Q: What does GW (G0W0 from HSE06) give for Na2PbCdCl6 [R3] (+1.5% uniaxial strain along [1-100], other dimensions held)?
A: The computed band gap is 5.85 eV.

Task: estimate the MACE-MPA-0 (machine-learned potential) result for ordered PdNiGe₀.₅Si₀.₅ [P4mm].
Answer: formation energy -0.54 eV/atom

Q: What does HSE06 give for antiperovskite Sr₃PbO (+2% (110) biaxial strain, out-of-plane dimension fixed)?
A: The computed band gap is 0.20 eV.

Q: What does PET-OMAD-S (machine-learned potential) give for SrMg2AsSb [P3m1]?
A: The formation energy is -0.85 eV/atom.

Task: estimate the PBEsol result for rhombohedral BiAlO3 [R3c] (+1.6% biaxial strain in the (11-20) plane).
Answer: volume 11.3 Å³/atom

Task: estimate the PBEsol result for Al6GaP4As3 [R3m] (remark: without LO-TO splitting).
Answer: highest zone-center phonon 461 cm-1

Q: What does HSE12s+SOC give for Zr₃SSe₃Te₂ [P3m1]?
A: The density of states within about 0.2 eV of the Fermi level is 0.149 states/eV per atom.

Task: estimate the rVV10 result for NbPt₂Se₄Te₂ [C2/m].
Answer: lowest optical phonon at the zone centre (negative if imaginary) -140.3 cm⁻¹

Q: What does r2SCAN give for TiVNi₆ [Cmmm]?
A: The density of states within about 0.2 eV of the Fermi level is 0.665 states/eV per atom.

Task: estimate the r2SCAN result for Mo₃AlGa₂Sb₃ [Fmm2] (under biaxial strain of -0.8% in the (100) plane) (remark: without LO-TO splitting).
Answer: highest zone-center phonon 337 cm-1

Q: What does HSE06 give for LaAl [Pm-3m]?
A: The formation energy is -0.45 eV/atom.

Q: What does HSE06 give for ordered Mg₀.₂₅Cd₀.₅Hg₀.₂₅Te [Pm]?
A: The computed band gap is 1.28 eV.